Ag15CuTa15NbO48 (space group P1) / r2SCAN, at 300 K / density-of-states mass of the electrons 1.15 mₑ / density-of-states mass of the holes 13.46 mₑ
Ge2SiO6 (space group P42/mnm) / DFT-r2SCAN / density-of-states mass of the electrons 0.34 mₑ / density-of-states mass of the holes 1.35 mₑ / electrons' least distance to the next band, among the states near their edge 2.03 eV / electron mass in the lightest direction 0.30 mₑ / electron mass in the heaviest direction 0.37 mₑ / distance from the electrons' edge to the other spin's 0.00 eV
ZnGa2SiN4 (space group Pmn21) / r2SCAN, without spin-orbit coupling, at 300 K / density-of-states mass of the electrons 0.26 mₑ / density-of-states mass of the holes 1.57 mₑ
Be7Si11C4N14 (space group Pmc21) / a calculation of effective masses (r2SCAN on HSE06's structure, without spin-orbit coupling) / density-of-states mass of the electrons 0.60 mₑ / density-of-states mass of the holes 3.01 mₑ / mean hole mass 1.28 mₑ / electrons' least distance to the next band, among the states near their edge 0.11 eV / electron mass in the lightest direction 0.48 mₑ / electron mass in the heaviest direction 0.81 mₑ